Computed values

A Ga atom (bonded to 5 O at 1.84 to 2.05 Å) in amorphous In-Ga oxide (In:Ga = 1:2) (defect-free, quenched sample 5) was studied in LAK on r2SCAN geometries (remark: such values missed their lab check; a learned potential made the glass), where its quadrupole coupling C_Q of ⁷¹Ga equals -15.1 MHz.

Within r²SCAN, a Ga atom (bonded to 5 O; 2.77 Å from the defect) at an O vacancy (charge 0; the missing O was bonded to 3 Ga; nearest metals Ga at 1.5 Å, Ga at 1.6 Å, Ga at 2.8 Å, Ga at 3.1 Å and Ga at 3.7 Å) in amorphous gallium-zinc oxide (5:1 Ga:Zn) (remark: such values missed their lab check; a learned potential made the glass) is found to have a quadrupole coupling C_Q of ⁷¹Ga of -32.1 MHz and a field-gradient asymmetry η of 0.84.

Within r²SCAN, a Ga atom (bonded to 4 O; 3.63 Å from the defect) (the higher in coupling of 2 such) at an O vacancy holding one H (charge -1; as H on metal; the missing O was bonded to 3 Ga; nearest metals Ga at 1.6 Å, Ga at 1.8 Å, Ga at 2.5 Å, Ga at 3.4 Å and Ga at 3.6 Å) in amorphous indium-gallium oxide (1:5 In:Ga) (remark: such values missed their lab check; a learned potential made the glass; metals trap two of the electrons, and in HSE06 such forms are almost never as stable as charge +1) is found to have a quadrupole coupling C_Q of ⁷¹Ga of 33.0 MHz and a field-gradient asymmetry η of 0.54.

Within HSE06 on r2SCAN geometries, a Ga atom (bonded to 4 O; 3.40 Å from the defect) at an O vacancy holding one H (charge +1; as H on metal; the missing O was bonded to 3 Ga; nearest metals Ga at 1.9 Å, Ga at 2.2 Å, Ga at 2.6 Å, Ga at 2.7 Å and Ga at 2.9 Å) in amorphous Ga2O3 (remark: such values missed their lab check; a learned potential made the glass) is found to have a quadrupole coupling C_Q of ⁷¹Ga of 18.8 MHz.